Compound; Space group; System; Functional; Remark; WF [eV]
Hf2Ir; I4/mmm; (100) surface, 6.5 Å film; DFT-PBEsol; -; 3.74
tetragonal RhEuSi3 (100) surface; I4mm; 4.2 Å slab; DFT-HSE06; -; 4.39
Zr3In2Al; P4/mmm; (110) surface, 6.5 Å film; DFT (LDA); -; 4.01
CoNb2; -; (101)-oriented slab, thickness ~10 Å, Mn replacing the outermost Co atoms; SG4; -; 4.10
trigonal Sn2Zr4CN (11-20) surface; P-3m1; 6.6 Å slab; DFT-PBEsol; -; 3.47
rhombohedral Ni3Ge2 (0001) surface; R-3m; 6.1 Å slab; vdW-DF-cx; -; 4.82
orthorhombic Co2Cr (001) surface; Cmcm; 7.8 Å slab; DFT-PBEsol; doubtful; 5.11
tetragonal Nb2TaO6 (001) surface; P4_2/mnm; 17.5 Å slab; DFT-HSE06; -; 3.08